Formula  Symmetry  System  Functional  Remark  Result
BeZn2SeTe2  #186  -  r2SCAN+D3(BJ)-ATM  -  minimum optical phonon frequency ω_min at the Γ point (imaginary modes negative) 30.18 1/cm; average electronic part of the relative permittivity 6.992; long-wavelength index of refraction (isotropic average) 2.644
WMnFeAl  #216  +1% (001) biaxial strain  DFT-r2SCAN  -  minimum optical phonon frequency ω_min at the Γ point (imaginary modes negative) 184.0 1/cm
breithauptite (NiSb)  -  -  DFT-PBEsol  -  minimum optical phonon frequency ω_min at the Γ point (imaginary modes negative) 134.1 1/cm
MgRuNiAl  #216  -  DFT-HSE06  -  minimum optical phonon frequency ω_min at the Γ point (imaginary modes negative) 210.6 1/cm
Au4Cr  #87  -  SevenNet-l3i5 (machine-learned potential)  not the ground state  minimum optical phonon frequency ω_min at the Γ point (imaginary modes negative) 42.91 1/cm
In4PAsSb2  #25  -  optPBE-vdW  -  minimum optical phonon frequency ω_min at the Γ point (imaginary modes negative) 33.54 1/cm
MgBe2SeS2  #9  +2.4% axial strain along [001] at fixed cross-section  DFT-HSE06  -  minimum optical phonon frequency ω_min at the Γ point (imaginary modes negative) 96.38 1/cm
Ge6SiC  #156  -  PET-OMAD-S (machine-learned potential)  -  minimum optical phonon frequency ω_min at the Γ point (imaginary modes negative) 48.25 1/cm
Al4BP5  #160  -  DFT-PBEsol  -  minimum optical phonon frequency ω_min at the Γ point (imaginary modes negative) 70.16 1/cm
ZrNbRu  #107  constrained to the TaNbRu lattice  PET-MAD-S 1.6 (machine-learned potential)  -  minimum optical phonon frequency ω_min at the Γ point (imaginary modes negative) 185.2 1/cm
InB3Sb4  #8  -  DFT-PBEsol  -  minimum optical phonon frequency ω_min at the Γ point (imaginary modes negative) 30.13 1/cm
RhSn2  #225  -  DFT (LDA)  -  minimum optical phonon frequency ω_min at the Γ point (imaginary modes negative) 147.5 1/cm